Q: What does r2SCAN+rVV10//rev-vdW-DF2 give for the conversion of surface-bound CH2C(CH2)CH2O to tmm and atomic oxygen adsorbates on ruthenium (10-11) (tmm: trimethylenemethane) (remark: not checked against measurements)?
A: The surface reaction energy ΔE, each adsorbate in its own cell is -1.10 eV.

Task: estimate the rev-vdW-DF2 on r2SCAN+rVV10 geometries result for the reaction Si-N + NH3 → Si-NH2 + H-N of one molecule with one Si-N bond in amorphous-phase Si3N4 (attack at Si 4-fold coordinated by N, leaving N 3-fold coordinated by Si at 118° and 132° to the reacting bond, one 1.65 Å bond chosen for low TS and product energies) (remark: the same calculation in r2SCAN+rVV10 missed its lab check on reaction energies; a learned potential made the glass; the attacked bond doesn't fully break).
Answer: overall reaction energy from the free gas molecule and guest-free glass to the product (negative if downhill) -0.18 eV

Q: What does RPBE//rev-vdW-DF2 give for Ir(CH2CHCH2)(CO)2(ads) → Ir(CH2CHCH2)(CO)(ads) + CO(ads) on IrSi(011) with Si termination, axes b < a < c (remark: this method puts whole depositions too far uphill)?
A: The surface reaction energy ΔE, each adsorbate in its own cell is -0.30 eV.

Task: estimate the r2SCAN+rVV10//rev-vdW-DF2 result for the reaction AlH2(CH3CH(CH3)O)* → AlH(CH3CH(CH3)O)* + H* on Al-terminated γ-TiAl(110) (remark: this method puts whole depositions too far uphill; the slab's lower magnetic state isn't used).
Answer: surface reaction energy ΔE, each adsorbate in its own cell -0.48 eV

Task: estimate the rev-vdW-DF2 result for the bond-breaking step that turns adsorbed CHOH into adsorbed COH plus hydrogen adatom on Al/Ni-terminated NiAl(110) (remark: not checked against measurements).
Answer: surface reaction energy ΔE, each adsorbate in its own cell -0.02 eV

Task: estimate the optB88-vdW//rev-vdW-DF2 result for the reaction SiClN(C(CH3)(NCH3))(CH3)* → Me-amd* + SiCl* on Sc/Si-terminated ScSi(010) (axes c < a < b) (Me-amd: N,N'-dimethylacetamidinate) (remark: not checked against measurements; the program warned about an electronic state; a bond is so stretched that an adsorbate may be little more than its pieces).
Answer: surface reaction energy ΔE, each adsorbate in its own cell -1.07 eV

Task: estimate the RPBE//rev-vdW-DF2 result for the decomposition of surface-bound CH2CHCH2O to surface-bound CHCHCH2O and hydrogen adatom on Co(0001) (remark: not checked against measurements).
Answer: surface reaction energy ΔE, each adsorbate in its own cell 0.14 eV

Task: estimate the r2SCAN+rVV10//rev-vdW-DF2 result for the surface reaction SiH2I2* → SiHI2* + H* on the Ni-terminated δ-Ni2Si(100) surface (axes b < a < c) (remark: not checked against measurements; an adsorbate has partly split).
Answer: surface reaction energy ΔE, each adsorbate in its own cell -0.46 eV